DFT results

[MS2] Nb-Mo-Ru compound Nb2MoRu (space group P4/mmm, #123), neutral niobium on the ruthenium site, 32-atom cell: mean density of states in a window of roughly ±0.4 eV centred on E_F = 0.513 states/eV per atom
[MS1] ordered In0.5Ga0.5AlS2Se (space group Cm, #8): conduction-band effective mass = 0.34 m_e
[hybrid DFT (HSE06)] ordered In0.5Ga0.5P0.5Sb0.5 (space group I212121, #24), arsenic substitutional on phosphorus, 1 in 8: calculated largest energy gap near the Fermi level = 0.926 eV, calculated E_LUMO − E_HOMO = 0.926 eV
[r2SCANh] Pb5Sn2Se7 (lead tin selenide) (space group Immm, #71), neutral selenium monovacancy (site 4 of 4), 28-atom cell: calculated largest energy gap near the Fermi level = 0.282 eV, calculated E_LUMO − E_HOMO = 0.282 eV
[SevenNet-0 (machine-learned potential)] Sc4RhAu2Ag (space group R-3m), (11-20) surface, 9.4 Å film: surface energy γ = 0.81 J/m2
[DFT (r2SCAN)] Li2InSbSe4 (space group I-4m2, #119): mean density of states in a window of roughly ±0.4 eV centred on E_F = 0.110 states/eV per atom
[r2SCAN+D3(BJ)] BaH4O2Br2 (space group C2/c, #15), neutral hydrogen monovacancy (site 1 of 2), 36-atom cell, from the pure elements: ΔE_f = 2.76 eV
[DFT (r2SCAN)] D024 TiPt3, beryllium substitutional on platinum (site 2 of 2), 1 in 24: unit cell dimension a = 5.534 angstrom, c = 9.023 angstrom, average nearest-neighbor distance at the 12-coordinate dopant site = 2.744 angstrom, relative change in volume per atom = -0.834 %
[DFT (PBEsol)] ordered Sr0.8Ca0.2Te (space group I4/mmm, #139): bulk modulus B_0 = 36 GPa
[DFT (r2SCAN)] Mn-Fe-Ni-Ga compound MnFe2Ni4Ga (space group Amm2, #38) (remark: doubtful: the cell and its end members may not have kept one structure): ΔH_mix relative to MnFe6Ga (P-6m2) and MnNi6Ga (P-6m2) = -50.36 meV per atom
[MS-B86bl] Sc2BiO2 (space group I4/mmm), (101) surface, 7.0 Å film (remark: doubtful): mean density of states in a window of roughly ±0.2 eV centred on E_F = 0.207 states/eV per atom
[r2SCAN+D3(BJ)] ordered Ta0.5Nb0.5MoC (space group P3m1, #156): mean density of states in a window of roughly ±0.4 eV centred on E_F = 0.366 states/eV per atom